Simulation summary

Crystal  System  Theory  Remark  Result
acac ligand detachment from Rh(acac)3* to give Rh(acac)2* + acac* on Rh(211) with O preadsorbed at 5.6 × 10¹⁴ atoms/cm²  1.78 nm² cell, acac: acetylacetonate  harmonic transition-state theory on RPBE//rev-vdW-DF2  DFT didn't follow the whole path; may be too fast, as any rise to the separated fragments isn't counted; the reactant is unbound in this method, so this means little  log10(k_1/s⁻¹), forward step, T = 200 °C -1.7; log10(k_1/s⁻¹), forward step, T = 300 °C 1.1; log10(k_1/s⁻¹), forward step, T = 400 °C 3.0
reaction Ir(C2H4)2(Cp)* → Ir(C2H4)(Cp)* + C2H4* on Ir(111) precovered with 7.4 O per nm²  1.61 nm² surface supercell  harmonic transition-state theory on RPBE//rev-vdW-DF2  the barrier may be far too high, as the path may not begin at the reactant's lowest pose; DFT didn't follow the whole path; may be too fast, as any rise to the separated fragments isn't counted; the reactant is unbound in this method, so this means little  log10(k_1/s⁻¹), forward step, T = 200 °C -2.7; log10(k_1/s⁻¹), forward step, T = 300 °C 0.2; log10(k_1/s⁻¹), forward step, T = 400 °C 2.2
N2H4* → 2 NH2* on Cl-precovered Ru(0001) (5.9 Cl/nm²)  1.02 nm² surface supercell  harmonic transition-state theory on rev-vdW-DF2  this method missed its lab check on clean surfaces' barriers  log10(k_1/s⁻¹), forward step, T = 200 °C 8.9; log10(k_1/s⁻¹), forward step, T = 300 °C 9.7; log10(k_1/s⁻¹), forward step, T = 400 °C 10.2; log₁₀(k_−1/s⁻¹), reverse step, per site with θ = 1 for each reacting adsorbate, T = 300 °C -0.5